First-principles data

formula	symmetry	case	theory	remark	result
(010)-oriented YF3 surface	-	reaction Y* + 3 F* + SiI4(g) → Y vacancy + YF2I(g) + SiFI3(g) at a top Y atom (originally bonded to 8 F), A = 1.66 nm² per surface cell	r²SCAN+rVV10	this method missed its lab check on which materials etch	overall reaction energy per atom removed 6.00 eV
GaN	-	Ge-for-N substitution, defect charge +2, electron spin 3/2, point symmetry close to C_3v	HSE06 hybrid DFT	-	net spin on all the Ga atoms 0.58 electrons; net spin on all the Ge atoms 1.29 electrons; net spin on all the N atoms 1.12 electrons
ZrCl4 bound to hydroxylated monoclinic HfO2(-111), areal OH densities: terminal 2.3/nm², bridging 2.3/nm²	-	undissociated, 0.76 molecules/nm²	HSE06-D3//r²SCAN+rVV10	not checked against measurements; at best metastable, as a reacted form is lower in r2SCAN+rVV10; a bond of the surface opens	adsorption energy (negative if bound) -3.27 eV
oxygen interstitial (O_i) in a-In-Ga-Zn-O with In:Ga:Zn = 5:1:3	-	at a site where it rests at charge 0 as a peroxide ion, with O bonded to Zn at 2.02 Å, Zn at 2.10 Å, In at 2.23 Å, and O bonded to Zn at 2.00 Å, In at 2.31 Å, Fermi level at the conduction band minimum, against ½O2	HSE06 hybrid DFT	a learned potential made the glass; not checked against measurements, and a related check on crystals missed; a single hole may be bound too weakly; one site in one model	formation energy (charge -1) 0.01 eV
L21 Cu2HfAl	-	r2SCAN-relaxed structure	r²SCAN with spin–orbit coupling + Boltzmann transport with a constant mean free path	the same calculation in r2SCAN missed its lab check	ordinary weak-field Hall coefficient at 295 K (negative if electron-like) -2.25 ×10⁻¹⁰ m³/C
a-InGaZnO4 (cooling rate 3 K/ps)	-	Ga atom (bonded to 4 O at 1.81 to 1.85 Å), quenched structure 1, no defects	r2SCAN meta-GGA	such values missed their lab check; a learned potential made the glass	quadrupole coupling C_Q of ⁷¹Ga -9.3 MHz; field-gradient asymmetry η 0.30
OH-terminated amorphous TiO2 (4.1 OH nm⁻²)	-	reaction O-H* + TiCl4 → O-TiCl3* + HCl, slab cell with a surface area of 1.46 nm²	rev-vdW-DF2//r²SCAN+rVV10	r2SCAN+rVV10 missed its lab check on barriers; a higher saddle may lie on the way; one patch of a glass that a learned potential made	transition-state energy (relative to the separated reactants) -0.80 eV
amorphous In-Ga-Zn oxide (In:Ga:Zn = 3:1:1)	-	Ga atom (with a share of the trapped electrons; neighbours O at 1.92, 1.94 and 2.04 Å; nearest metal In at 2.76 Å; 1.43 Å from the defect) at an O vacancy holding one H (charge -1; as H on metal; the missing O was bonded to 3 In and 1 Ga; nearest metals Ga at 1.4 Å, In at 2.0 Å, In at 2.5 Å, In at 3.6 Å and Ga at 3.9 Å)	LAK ΔSCF on r²SCAN geometries	not checked against measurements; a learned potential made the glass; metals trap two of the electrons, and in HSE06 such forms are almost never as stable as charge +1; without the cell's charged background, about 0.2 eV higher per unit of positive charge	core-level Ga 2p binding-energy shift (relative to its element's mean in the defect-free film) -0.02 eV
amorphous In-Ga-Zn oxide (In:Ga:Zn = 2:1:1)	-	O atom (bonded to 2 In and 2 Zn; 2.83 Å from the defect) at interstitial H (charge +1; as a hydroxyl; nearest metals Zn at 2.5 Å, In at 2.5 Å, In at 2.6 Å, Ga at 2.7 Å and In at 3.1 Å)	r2SCAN meta-GGA	not checked against measurements; a learned potential made the glass; without the cell's charged background, about 0.2 eV higher per unit of positive charge; with the core hole its sign may differ	initial-state O 1s binding-energy shift (relative to its element's mean in the defect-free film) -0.02 eV; initial-state O 1s binding-energy shift (relative to the same atom without the defect) -0.11 eV
amorphous SiOₓ with x = 1.5 (modelled as Si44O66)	-	reaction Si-Si + NH3 → Si-NH2 + H-Si of one molecule with one Si-Si bond, at one 2.29 Å bond picked as typical, with the attacked Si bonded to 2 O and 2 Si, and the leaving Si to 1 O and 3 Si at angles of 101°, 104° and 110° to the bond	r²SCAN+rVV10	this method missed its lab check on reaction energies; the glass is a bond-switching model	reaction energy (from the free gas and the empty glass, negative if favourable) 0.60 eV
amorphous In-Ga-Zn oxide (In:Ga:Zn = 1:1:2)	-	O atom (neighbours Zn at 1.94 Å (which has 4 O), Zn at 2.02 Å (4 O), Zn at 2.05 Å (4 O), In at 2.14 Å (6 O)), defect-free, quenched sample 4, 1 eV broadening, energy scale calibrated to ZnO's measured peak	LAK with a full core hole on r²SCAN geometries	not checked against measurements; a learned potential made the glass	peak cross-section of the O K-edge absorption (1st of 3 peaks) 1.33 Mb; peak cross-section of the O K-edge absorption (2nd of 3 peaks) 0.65 Mb; peak cross-section of the O K-edge absorption (3rd of 3 peaks) 0.58 Mb
C15 Al2Sc	Fd-3m	r2SCAN structure	DFT (PBEsol)	-	mean Fermi velocity 4.44 ×10⁵ m/s